Q: What does MGGAC give for La2PtGe3 (Pmm2)?
A: The density of electronic states g(E) within roughly 0.4 eV on either side of the Fermi level is 0.412 states/eV per atom.

Q: What does PBEsol give for AlAu (P-6m2) (superlattice with 1/1 periodicity)?
A: The density of electronic states g(E) within roughly 0.4 eV on either side of the Fermi level is 0.330 states/eV per atom, the Drude ħω_p (rms average over x, y and z) is 7.943 eV, the ħω_p,ab is 7.761 eV, the Drude plasma energy ħω_p along the c axis is 8.295 eV, the ρ<sub>0λ</sub> averaged over transport directions is 9.161 10⁻¹⁶ Ω m² and the ρλ perpendicular to the c-axis is 9.671 10⁻¹⁶ Ω m².

Q: What does LDA give for PtRhCu<sub>10</sub> (C2/m)?
A: The density of electronic states g(E) within roughly 0.4 eV on either side of the Fermi level is 0.410 states/eV per atom.

Q: What does HSE06 give for Zr<sub>4</sub>TiNb<sub>3</sub>Ge<sub>4</sub> (I-42m)?
A: The density of electronic states g(E) within roughly 0.4 eV on either side of the Fermi level is 0.409 states/eV per atom.

Q: What does HSE06 give for CaCuSb (P4/nmm)?
A: The density of electronic states g(E) within roughly 0.4 eV on either side of the Fermi level is 0.060 states/eV per atom.

Q: What does r²SCAN give for TiVPd8 (P4/m)?
A: The density of electronic states g(E) within roughly 0.4 eV on either side of the Fermi level is 0.826 states/eV per atom, the spin polarization near E<sub>F</sub> is 21.29 %, the highest zone-center phonon frequency of the computed cell is 207.5 cm^-1 and the mixing enthalpy with respect to I4/m TiPd<sub>4</sub> and I4/m VPd<sub>4</sub> is -15.55 meV per atom.

Task: estimate the HSE06 result for ZrMn4Cu (F-43m).
Answer: density of electronic states g(E) within roughly 0.4 eV on either side of the Fermi level 0.684 states/eV per atom

Task: estimate the LDA result for Y6Zn3AlGa2 (Immm).
Answer: density of electronic states g(E) within roughly 0.4 eV on either side of the Fermi level 0.664 states/eV per atom

Q: What does HSE06 give for Ti<sub>6</sub>Al<sub>3</sub>CN<sub>2</sub> (C2/m)?
A: The density of electronic states g(E) within roughly 0.4 eV on either side of the Fermi level is 0.348 states/eV per atom, the Hill-averaged shear modulus G<sub>H</sub> is 114.2 GPa, the Young's modulus E in the Hill approximation is 277.2 GPa, the Voigt-Reuss-Hill Poisson ratio ν<sub>VRH</sub> is 0.214, the v<sub>L</sub> (polycrystal) is 8.568 km/s and the aggregate shear-wave velocity V<sub>S</sub> is 5.171 km/s.

Q: What does r²SCAN give for Zr<sub>4</sub>VWN<sub>6</sub> (C2/m) (remark: not the ground state)?
A: The density of electronic states g(E) within roughly 0.4 eV on either side of the Fermi level is 0.272 states/eV per atom, the spin polarization near E<sub>F</sub> is 25.03 %, the highest zone-center phonon frequency of the computed cell is 577.2 cm^-1 and the maximum spin magnetic moment on a single atom is 2.006 Bohr magnetons.

Task: estimate the r2SCAN+rVV10+SOC result for HfZr<sub>5</sub>Ga<sub>3</sub>N<sub>3</sub> (Cm).
Answer: density of electronic states g(E) within roughly 0.4 eV on either side of the Fermi level 0.361 states/eV per atom

Q: What does HSE06 give for TaNbCo4Al6 (I4/mmm)?
A: The density of electronic states g(E) within roughly 0.4 eV on either side of the Fermi level is 0.313 states/eV per atom.

Task: estimate the WC result for CrRu<sub>2</sub>Pb (R-3m) (fixed CrRu<sub>2</sub>Sn cell).
Answer: density of electronic states g(E) within roughly 0.4 eV on either side of the Fermi level 0.475 states/eV per atom and maximum spin magnetic moment on a single atom 2.329 Bohr magnetons

Q: What does HSE06 give for TaGe (Fdd2)?
A: The density of electronic states g(E) within roughly 0.4 eV on either side of the Fermi level is 0.648 states/eV per atom.

Task: estimate the HSE06 result for ordered V<sub>5</sub>In<sub>0.5</sub>Ga<sub>0.5</sub> (C2/m) (under biaxial strain of +1% in the (100) plane).
Answer: density of electronic states g(E) within roughly 0.4 eV on either side of the Fermi level 0.562 states/eV per atom, E(ε) − E(0) 2.967 meV per atom and average in-plane stress (tensile positive) 3.334 GPa

Task: estimate the LDA result for Mo<sub>2</sub>RuIr<sub>5</sub>Al<sub>4</sub> (I4/mmm).
Answer: density of electronic states g(E) within roughly 0.4 eV on either side of the Fermi level 0.329 states/eV per atom